Calculated properties

1. tetragonal TiNi2Al5 (No. 139): PET-OMat-S (machine-learned potential) lowest optical phonon at the zone centre (negative if imaginary) 159.5 cm⁻¹
2. Ta4Ru (I4/m): PET-MAD-S 1.6 (machine-learned potential) lowest optical phonon at the zone centre (negative if imaginary) 115.3 cm⁻¹